Calculated properties

Q: What does HISS give for a film with its surfaces parallel to the (110) planes of Ni₄Pd (slab thickness ca. 9 Å, Miller indices {100} in the underlying cubic lattice, Au substitution at the outermost Pd positions) (remark: doubtful: the run may have ended in a false, metastable or unconverged electronic or spin state)?
A: The E_vac − E_F is 4.5 eV.

Q: What does HSE give for WYC₂ (110) (Pnma) (film thickness 4.3 Å)?
A: The E_vac − E_F is 3.6 eV.

Task: estimate the r²SCAN result for a (001) film of VCuAl (about 8 Å thick, with Mn for the outermost Cu).
Answer: E_vac − E_F 3.7 eV

Q: What does r²SCAN+D3(BJ) give for In₂La₄O (100) (I4/mmm) (film thickness 4.9 Å)?
A: The E_vac − E_F is 2.5 eV.

Task: estimate the r²SCAN result for the (110) surface of ScTiCo2 (P4/mmm) (4.2 Å film) (remark: doubtful).
Answer: E_vac − E_F 3.8 eV

Task: estimate the HSE result for LaAsP (010) (P2₁/c) (film thickness 13.4 Å) (remark: doubtful).
Answer: E_vac − E_F 3.4 eV

Q: What does r²SCAN give for Al₅Ni₂Ta (100) (I4/mmm) (film thickness 7.9 Å)?
A: The E_vac − E_F is 4.4 eV.

Q: What does r²SCAN+rVV10 give for the (110) surface of CoNiAs (F-43m) (7.6 Å film)?
A: The E_vac − E_F is 4.8 eV.

Task: estimate the r²SCAN result for PtSi₂ (100) (Pnnm) (film thickness 11.3 Å).
Answer: E_vac − E_F 4.9 eV

Task: estimate the r²SCAN result for a (100) film of SrFeCoSi2 (about 12 Å thick, with Ca for the outermost Sr) (remark: doubtful).
Answer: E_vac − E_F 4.3 eV

Q: What does HSE give for the (110) surface of FeIr2Ni8 (C2/m) (3.4 Å film) (remark: doubtful)?
A: The E_vac − E_F is 4.4 eV.

Q: What does r²SCAN give for BiSn₂Au₃ (010) (P2₁/m) (film thickness 8.4 Å)?
A: The E_vac − E_F is 4.3 eV.

Task: estimate the GGA-PBEsol result for the (110) surface of Co2ZnSi (P4/mmm) (7.6 Å film).
Answer: E_vac − E_F 4.9 eV

Task: estimate the GGA-PBEsol result for the (100) surface of CaMgGa2Al (I-4m2) (10.6 Å film).
Answer: E_vac − E_F 3.9 eV

Q: What does HSE give for a film with its surfaces parallel to the (100) planes of FeMnBaP₂ (thickness t ≈ 8 Å) (remark: doubtful)?
A: The E_vac − E_F is 3.4 eV.

Task: estimate the HSE result for the (100) surface of LaPtAlSi2 (I4mm) (10.9 Å film).
Answer: E_vac − E_F 3.8 eV

Q: What does r²SCAN+D3(BJ)-ATM give for a neutral Te-on-Bi antisite (next to 2 Se and 4 Te) in a sheet of Bi2Sb4SeTe8 (30-atom cell) (remark: doubtful)?
A: The E_vac − E_F is 4.8 eV.

Task: estimate the GGA-PBEsol result for the (11-20) surface of LaFeSi2 (R-3m) (7.8 Å film) (remark: doubtful).
Answer: E_vac − E_F 3.7 eV

Q: What does r²SCAN give for CuAu₅ (110) (P4/mmm) (film thickness 4.0 Å)?
A: The E_vac − E_F is 5.3 eV.

Task: estimate the r²SCAN+SOC result for the (110) surface of Ba3Ca (P4/mmm) (6.8 Å film).
Answer: E_vac − E_F 2.3 eV

Task: estimate the r²SCAN result for a film with its surfaces parallel to the (100) planes of Zn₅Ir₂La₅ (slab thickness of about 12 Å, indexed in the ordered cell, La atoms nearest the surface replaced with Sc).
Answer: E_vac − E_F 3.1 eV

Task: estimate the GGA-PBEsol result for PdCoGe₂Si₂ (112̄0) (R3m) (film thickness 7.9 Å).
Answer: E_vac − E_F 4.9 eV

Task: estimate the vdW-DF-cx result for SnNiCuAg (010) (Ama2) (film thickness 8.9 Å).
Answer: E_vac − E_F 4.5 eV

Task: estimate the WC result for a neutral La vacancy in a sheet of LaH2Cl (72-atom cell) (remark: doubtful: the cell's symmetry or starting geometry may have kept it from a lower structure).
Answer: E_vac − E_F 5.1 eV